Q: What does r2SCAN+rVV10 give for AuRbTe2 in P4/mbm?
A: The formation energy per atom is -0.60 eV atom⁻¹.

Task: estimate the DFT (r2SCAN) result for GaTi4SiN2 in P-6m2.
Answer: formation energy per atom -1.31 eV atom⁻¹

Task: estimate the DFT (r2SCAN) result for Al6Cu4Sr in P-6m2.
Answer: formation energy per atom -0.29 eV atom⁻¹

Q: What does DFT (r2SCAN) give for SrMg5Cu2 in Immm?
A: The formation energy per atom is -0.06 eV atom⁻¹.

Task: estimate the r2SCAN+rVV10 result for C20H28NiS6 in P-1.
Answer: formation energy per atom -0.10 eV atom⁻¹

Task: estimate the r2SCAN+rVV10 result for Y6SnTe2Se3 in C2/m.
Answer: formation energy per atom -1.72 eV atom⁻¹

Task: estimate the DFT (r2SCAN) result for Sc6Pt5Al in P2/m.
Answer: formation energy per atom -1.18 eV atom⁻¹

Q: What does r2SCAN+rVV10 give for AgLi3At4 in I-42m?
A: The formation energy per atom is -0.87 eV atom⁻¹.

Q: What does r2SCAN+U+rVV10 give for Cu2AgBr6 in C2/c?
A: The formation energy per atom is -0.31 eV atom⁻¹.

Q: What does DFT (r2SCAN) give for ZnSc2YC in P4/mmm?
A: The formation energy per atom is -0.46 eV atom⁻¹.

Q: What does DFT (r2SCAN) give for RuK2Rb2O4 in C2/m?
A: The formation energy per atom is -1.38 eV atom⁻¹.

Q: What does DFT (r2SCAN) give for ZnScYLa in P4mm?
A: The formation energy per atom is -0.16 eV atom⁻¹.